DFT results

1. amorphous HfO2 with 6.7 OH per nm², reaction O-[C3H9Si]* + InMe3 → O-InMe2* + [C3H9Si]Me (InMe3 = trimethylindium) at a full inhibitor layer of (dimethylamino)trimethylsilane (bound by SiMe3(NMe2) + H* → SiC3H9* + C2H7N; 2.5 per nm²), 1.19 nm² cell: r2SCAN+rVV10 (remark: not checked against measurements; one patch of a glass that a learned potential made) reaction energy (from the separated reactants to the adsorbed products) -1.01 eV, reaction energy (from the separated reactants to the separated products) -0.48 eV